Simulation summary

compound, space group, method, theoretical bandgap energy [eV]
GeSiCl4, Amm2, evGW0, 4.0
Ag2InRhF8, Cm, hybrid DFT (HSE06), 2.1